Computed values

vdW-DF-cx gives LaTaSbO6 (space group P312, No. 149) an E_form of -2.69 eV per atom.